Simulation summary

CoInTiSe3 (space group P21/m, #11) was studied in r2SCAN, where its mean atoms-in-molecules (AIM) basin volume for Co equals 13.1 Å3, its mean atoms-in-molecules (AIM) basin volume for In equals 29.1 Å3, its mean atoms-in-molecules (AIM) basin volume for Ti equals 9.9 Å3 and its mean atoms-in-molecules (AIM) basin volume for Se equals 28.5 Å3. Within HSE06, La7BBr12 (space group R-3, #148) is found to have a calculated band gap E_g of 0.4 eV. Rh5Pt (space group P4/mmm, #123) was studied in r2SCAN, where its Fermi-level DOS including spin-orbit effects equals 1.34 per eV per atom and its cohesion energy calculated with SO coupling equals 5.25 eV atom⁻¹. FePd3Pt2 (space group Cmmm) was studied in r2SCAN, where its small-sphere absorption in water over the 400–700 nm range equals 12 μm²/μm³ and its small-sphere absorption in water over the 700–1350 nm range equals 2.8 μm²/μm³. Within r2SCAN+rVV10, Cs2AcScTe4 (space group P2/m, #10) is found to have an electric field gradient V_zz at Sc of 0.80 ×10²¹ V/m², an EFG asymmetry parameter η at the Sc site of 0.60, an abs(C_Q) for Sc of 4.26 MHz, a position of the highest-frequency peak in the scandium NQR spectrum of 0.879 MHz, an electric field gradient V_zz at Ac of -8.58 ×10²¹ V/m² and an EFG asymmetry parameter η at the Ac site of 0.94. Within r2SCAN, Nb4GaSi (space group P4/mcc) is found to have a ΔH_f of -0.5 eV atom⁻¹. Within r2SCAN, SrMg2ZnGa (space group I4mm, #107) is found to have an ε_2^inter(0.5 eV) of 33, an ε_2^inter(0.75 eV) of 19, an ε_2^inter(1 eV) of 19, an ε_2^inter(1.25 eV) of 18, an ε_2^inter(1.5 eV) of 19 and an ε_2^inter(2 eV) of 16. Sm2AlGe3 (space group Pnma, #62) was studied in r2SCAN, where its ω_p equals 2.54 eV, its rms Fermi velocity ⟨v_F²⟩^(1/2) equals 3.70 ×10⁵ m/s, its figure of merit ρ_0λ equals 30.7 ×10⁻¹⁶ Ω m², its minimum unscreened plasma frequency equals 1.86 eV, its largest principal plasma frequency equals 3.29 eV and its resistivity–mean free path product along the best axis equals 18.5 ×10⁻¹⁶ Ω m².